crystal & symmetry & system & functional & remark & electron affinity [eV] \\
\hline
AgGeNbO₅ & C2/c & (100)-oriented surface, terminated by O over O and AgGeNbO, from the bulk band edges & r2SCAN & - & 3.7 \\
BaAgScTe₃ & P2₁/m & (001)-oriented surface, terminated by Te over Te and Sc, from the bulk band edges & r2SCAN+rVV10 & - & 4.5 \\
CaFeOSe & Cmc21 & (110) surface, ending in CaSe over CaSe, from the bulk band edges & HSE06 & - & 2.1 \\
melilite-type Na₂LiBe₂F₇ & - & (110)-oriented surface, terminated by a half-occupied layer of Li over 2 F, from the bulk band edges & HSE06 & - & 0.5 \\
filled skutterudite ThRu₄P₁₂ & - & (211)-oriented surface, terminated by Ru (out of ThRu₂) over P, from the bulk band edges & HSE06 & - & 3.7 \\
Y6OsI10 & P-1 & (001) surface, ending in I over I and I, from the bulk band edges & r2SCAN+rVV10 & - & 3.9 \\
La₂Zn₂SbAsO₂ & P4mm & (001)-oriented surface, terminated by a half-occupied layer of Sb over La, from the bulk band edges & r2SCAN & - & 4.8 \\
Hg₂GeO₄ & Fddd & (010)-oriented surface, terminated by 2 O over Hg, from the bulk band edges & r2SCAN & - & 5.8 \\
SnGeTe₂ & Pnma & (001)-oriented surface, terminated by Ge over Te, from the bulk band edges & r2SCAN+rVV10 & - & 4.3 \\
SrGeOSe₂ & P2₁2₁2₁ & (001)-oriented surface, terminated by Se over Sr, from the bulk band edges & HSE06 & - & 2.5 \\
barium samarium niobate (Ba₂SmNbO₆) & Fm3̄m & (100)-oriented surface, terminated by O over 2 Ba, from the bulk band edges & r2SCAN & 4f levels left out & 0.9 \\
ilmenite-type MnGeO3 & R-3 & (01-12) surface, ending in O over O and Mn, from the bulk band edges & HSE06 & - & 2.8 \\
CrTiWO₆ & P4₂nm & (110)-oriented surface, terminated by 3 O over Cr₂Ti₂W₂O₆, from the bulk band edges & r2SCAN+U & - & 5.0 \\
VSiF₆ & R3̄ & (101̄4)-oriented surface, terminated by F over F and VSiF₂, from the bulk band edges & HSE06 & - & 1.6 \\
BaSi₂O₂N₂ & Pbcn & (100)-oriented surface, terminated by a half-occupied layer of Ba over O, from the bulk band edges & r2SCAN & - & -0.9 \\
YZr2F11 & Ibam & (112) surface, ending in half a plane of F over F, from the bulk band edges & r2SCAN & - & 4.3 \\